{"formula": "tetragonal Ga2S2Se", "sg": "No. 109", "xc": "r2SCAN", "bulk modulus B [GPa]": 32}
{"formula": "Hf2ZrS4Se2", "case": "sheet", "xc": "PBEsol", "electron affinity χ [eV]": 5.20}
{"formula": "Ga4Ti2La", "case": "thin (100)-oriented layer, ca. 14 Å thick, in the ordered crystal's own setting, outermost Ga sites occupied by Al", "xc": "PBEsol", "N(E) within ~0.2 eV of EF [states/eV per atom]": 1.081}
{"formula": "tetragonal CrCuSrAs2", "sg": "No. 119", "case": "Ba_{Sr} center, 1 in every 5 substituted", "xc": "r2SCAN", "energy of substitution [eV]": -0.16}
{"formula": "(001)-oriented monoclinic Al2Zn2Au5 surface", "sg": "No. 12", "case": "slab thickness = 20.7 Å", "xc": "HSE12s", "N(E) within ~0.2 eV of EF [states/eV per atom]": 0.211}
{"formula": "monoclinic Ga2S3", "sg": "Cc", "case": "Cd substituting for Ga (site 2 of 2), 1 in 12", "xc": "HSE06", "remark": "doubtful", "calculated widest DOS gap near the Fermi level EF [eV]": 2.026, "total spin moment ms of the cell [μ_B]": 0.000, "largest local spin magnetic moment μ_spin [μ_B]": 0.217, "measured": "undoped Ga2S3 (Cc): band gap = 3.2 eV"}
{"formula": "orthorhombic Pd4BaB", "sg": "No. 62", "xc": "MS-B86bl", "N(E) within ~0.4 eV of EF [states/eV per atom]": 0.291}
{"formula": "(10-10)-oriented hexagonal Mo3BaSe3 surface", "sg": "No. 176", "case": "slab thickness = 7.7 Å", "xc": "PBEsol", "surface energy per unit area [J/m2]": 0.36}
{"formula": "Ga6Te4SeS", "case": "V_{Te}⁰ center (site 4 of 4) in a sheet, 60 atoms per supercell, pure elements as reference", "xc": "PBEsol", "energy of formation [eV]": 1.85}
{"formula": "(100)-oriented orthorhombic Ni2SrSi surface", "sg": "No. 59", "case": "slab thickness = 6.0 Å", "xc": "PET-OMat-S (machine-learned potential)", "surface energy per unit area [J/m2]": 1.17}
{"formula": "trigonal VHfS4", "sg": "No. 164", "xc": "PBEsol+DMFT", "largest paramagnetic-state d-shell local moment at long times [μ_B]": 0.872, "largest instantaneous d-shell moment m_inst [μ_B]": 1.905}
{"formula": "tetragonal Ba2GeBi5", "sg": "No. 107", "case": "V_{Bi}⁰ center (5-fold site), 32-atom simulation cell", "xc": "AM05", "N(E) within ~0.4 eV of EF [states/eV per atom]": 0.505}